First-principles data

[HSE06] pyrite-type PtN₂: computed largest gap near EF = 2.453 eV, computed energy gap between occupied and unoccupied states = 2.453 eV
[PBEsol] Br4 Cl2 Se1 Tl2 (space group #87), neutral point defect v_Se, 36 atoms/cell (remark: doubtful: the cell's symmetry or starting geometry may have kept it from a lower structure): computed largest gap near EF = 0.744 eV, computed energy gap between occupied and unoccupied states = 0.744 eV